DFT results

Crystal	Method	Result
CF2I2	VASP (vdW-DF2)	lattice energy 66.4 kJ/mol; molar volume 81.4 cm³/mol
SiF<sub>2</sub>I<sub>2</sub> structure	r²SCAN-D4	lattice energy 49.1 kJ/mol; molar volume 88.1 cm³/mol; density 3.63 g/cm³
SiHFBr<sub>2</sub> structure	VASP (PBE-TS)	lattice energy 42.9 kJ/mol; molar volume 77.6 cm³/mol; density 2.68 g/cm³
CFBr<sub>3</sub> structure	Quantum ESPRESSO (B86bPBE-XDM)	lattice energy 41.6 kJ/mol; molar volume 78.9 cm³/mol; density 3.43 g/cm³
SnHClBr(CH3)	VASP (PBE-MBD)	lattice energy 63.4 kJ/mol; molar volume 85.9 cm³/mol
CFBr<sub>2</sub>(CH<sub>3</sub>) structure	VASP (PBE-MBD)	lattice energy 41.8 kJ/mol; molar volume 80.4 cm³/mol
CH<sub>2</sub>Cl<sub>2</sub> structure	our DFT code (rVV10)	lattice energy 53.8 kJ/mol; density 1.85 g/cm³
SnH<sub>2</sub>BrI structure	Quantum ESPRESSO (B86bPBE-XDM)	lattice energy 81.6 kJ/mol; molar volume 70.3 cm³/mol
CF<sub>2</sub>Br<sub>2</sub> structure	Quantum ESPRESSO (B86bPBE-XDM)	lattice energy 32.1 kJ/mol
CHI<sub>3</sub> structure	r²SCAN-D4	lattice energy 75.4 kJ/mol; molar volume 89.7 cm³/mol
CHI(CH<sub>3</sub>)<sub>2</sub> structure	Quantum ESPRESSO (B86bPBE-XDM)	lattice energy 52.5 kJ/mol; molar volume 76.0 cm³/mol
GeF<sub>2</sub>I<sub>2</sub> structure	r²SCAN-D4	lattice energy 58.9 kJ/mol; molar volume 89.7 cm³/mol
SiHCl3	Quantum ESPRESSO (B86bPBE-XDM)	lattice energy 36.1 kJ/mol; density 1.81 g/cm³
Ge(CH3)4	our DFT code (PBE-D3)	lattice energy 49.0 kJ/mol; density 1.35 g/cm³